DFT results

r2SCAN run on Y2MgZn16 (space group R3m) finished: mean Bader basin volume V_Bader of Y = 16.6 Å³, mean Bader basin volume V_Bader of Mg = 6.0 Å³, mean Bader basin volume V_Bader of Zn = 16.2 Å³
r²SCAN+rVV10 run on La2Se2S (space group Cmc2_1, orthorhombic) finished: mean Bader basin volume V_Bader of La = 22.2 Å³, mean Bader basin volume V_Bader of Se = 33.6 Å³, mean Bader basin volume V_Bader of S = 27.9 Å³
r²SCAN+rVV10 run on Rb3USn2S6 (space group C2/m) finished: mean Bader basin volume V_Bader of Rb = 27.8 Å³, mean Bader basin volume V_Bader of U = 18.9 Å³, mean Bader basin volume V_Bader of Sn = 23.1 Å³, mean Bader basin volume V_Bader of S = 31.5 Å³
r2SCAN run on Ca2Pt2Sn3 (space group C2/m, monoclinic) finished: mean Bader basin volume V_Bader of Ca = 14.4 Å³, mean Bader basin volume V_Bader of Pt = 28.2 Å³, mean Bader basin volume V_Bader of Sn = 25.3 Å³
r²SCAN+U run on CaMnSbO6 (space group P-31c, trigonal) finished: mean Bader basin volume V_Bader of Ca = 12.1 Å³, mean Bader basin volume V_Bader of Mn = 6.5 Å³, mean Bader basin volume V_Bader of Sb = 9.1 Å³, mean Bader basin volume V_Bader of O = 14.1 Å³
r2SCAN run on Ni8Zn2Sn (space group C2/m, monoclinic) finished: mean Bader basin volume V_Bader of Ni = 11.4 Å³, mean Bader basin volume V_Bader of Zn = 10.9 Å³, mean Bader basin volume V_Bader of Sn = 14.7 Å³
r2SCAN run on ScPtCu (space group Cmcm, orthorhombic) finished: mean Bader basin volume V_Bader of Sc = 9.8 Å³, mean Bader basin volume V_Bader of Pt = 22.8 Å³, mean Bader basin volume V_Bader of Cu = 13.9 Å³
r2SCAN run on LaCoAl2 (space group Cmcm, orthorhombic) finished: mean Bader basin volume V_Bader of La = 22.8 Å³, mean Bader basin volume V_Bader of Co = 25.4 Å³, mean Bader basin volume V_Bader of Al = 13.9 Å³
r2SCAN run on K3(HF)2(HSO4)(SO4) (space group C2, monoclinic) finished: mean Bader basin volume V_Bader of K = 19.7 Å³, mean Bader basin volume V_Bader of H = 1.1 Å³, mean Bader basin volume V_Bader of S = 3.6 Å³, mean Bader basin volume V_Bader of O = 17.1 Å³, mean Bader basin volume V_Bader of F = 17.5 Å³
r2SCAN run on K3LuV2O8 (space group P2_1/m, monoclinic) finished: mean Bader basin volume V_Bader of K = 19.3 Å³, mean Bader basin volume V_Bader of Lu = 12.0 Å³, mean Bader basin volume V_Bader of V = 7.5 Å³, mean Bader basin volume V_Bader of O = 17.1 Å³
r²SCAN+rVV10 run on K3MgIn3Br8 (space group R-3m) finished: mean Bader basin volume V_Bader of K = 21.8 Å³, mean Bader basin volume V_Bader of Mg = 6.2 Å³, mean Bader basin volume V_Bader of In = 32.4 Å³, mean Bader basin volume V_Bader of Br = 41.2 Å³
r²SCAN+rVV10 run on AuNb2Te4 (space group P3m1, trigonal) finished: mean Bader basin volume V_Bader of Au = 25.4 Å³, mean Bader basin volume V_Bader of Nb = 16.2 Å³, mean Bader basin volume V_Bader of Te = 30.9 Å³